DFT results

formula & symmetry & case & functional & result \\
\hline
GaInMo$_{2}$O$_{8}$ & Imm2 & external pressure of 5 GPa & MN15-L & mean density of states in a window of roughly ±0.4 eV centred on E$_{F}$ 0.193 states/eV per atom; DOS spin polarization near E$_{F}$ 99.32 %; maximum atom-resolved spin moment 1.419 μB \\
In$_{3}$PbRu$_{2}$ & Pmma & - & HSE03+SOC & mean density of states in a window of roughly ±0.4 eV centred on E$_{F}$ 0.475 states/eV per atom \\
S$_{7}$SeSn$_{2}$Ta$_{2}$ & P3m1 & external pressure of 0.5 GPa & DFT (LDA) & mean density of states in a window of roughly ±0.4 eV centred on E$_{F}$ 0.312 states/eV per atom \\
MnAu9Cu2 & P4/mmm & - & DFT-PBEsol & mean density of states in a window of roughly ±0.4 eV centred on E$_{F}$ 0.370 states/eV per atom; DOS spin polarization near E$_{F}$ -26.59 %; maximum atom-resolved spin moment 3.947 μB \\
AuNb$_{8}$Ni$_{3}$ & C2/m & - & AM05 & mean density of states in a window of roughly ±0.4 eV centred on E$_{F}$ 0.811 states/eV per atom \\
SrMg2Ir4Si4 & I-42m & at 5 GPa & DFT-PBEsol & mean density of states in a window of roughly ±0.4 eV centred on E$_{F}$ 0.376 states/eV per atom \\
FeKO$_{3}$ & Pm$\bar{3}$m & parallel spins & DFT (LDA) & mean density of states in a window of roughly ±0.4 eV centred on E$_{F}$ 0.566 states/eV per atom; DOS spin polarization near E$_{F}$ 5.81 %; maximum atom-resolved spin moment 2.183 μB \\
Co$_{8}$Ge$_{4}$Li$_{3}$Zn & I4/mmm & - & DFT-r2SCAN & mean density of states in a window of roughly ±0.4 eV centred on E$_{F}$ 0.471 states/eV per atom; G$_{VRH}$ 88.04 GPa; Hill-averaged Young's modulus 217.1 GPa; C11 253.0 GPa; C12 120.7 GPa; C13 77.81 GPa \\
orthorhombic Al$_{12}$W$_{2}$NbTi & Pmmm & +1.5% uniaxial strain parallel to [100] & DFT-PBEsol & mean density of states in a window of roughly ±0.4 eV centred on E$_{F}$ 0.350 states/eV per atom; elastic strain energy 1.639 meV per atom; uniaxial stress (+ tensile, − compressive) 2.273 GPa \\
MoRhTi$_{2}$ & Fm$\bar{3}$m & - & DFT-r2SCAN & mean density of states in a window of roughly ±0.4 eV centred on E$_{F}$ 0.790 states/eV per atom \\
AlMgZr$_{6}$ & Cmmm & chemically ordered, Cmmm & DFT-r2SCAN & mean density of states in a window of roughly ±0.4 eV centred on E$_{F}$ 0.838 states/eV per atom; energy relative to the P4/mmm ordering -4.314 meV per atom \\
CuPdTi$_{8}$Zn$_{2}$ & I4/mmm & - & DFT-r2SCAN & mean density of states in a window of roughly ±0.4 eV centred on E$_{F}$ 0.707 states/eV per atom \\
Ca$_{3}$InNi$_{8}$ & R3m & external pressure of 20 GPa & SG4 & mean density of states in a window of roughly ±0.4 eV centred on E$_{F}$ 0.715 states/eV per atom \\
In3NAsSb & Cm & - & DFT-HSE06 & mean density of states in a window of roughly ±0.4 eV centred on E$_{F}$ 0.143 states/eV per atom \\
Co$_{5}$MoRuW & P1 & - & DFT-r2SCAN & mean density of states in a window of roughly ±0.4 eV centred on E$_{F}$ 0.837 states/eV per atom; energy relative to the Amm2 ordering -0.010 meV per atom \\
OsBi6O12 & R-3 & at 12 GPa & DFT-PBEsol & mean density of states in a window of roughly ±0.4 eV centred on E$_{F}$ 0.297 states/eV per atom \\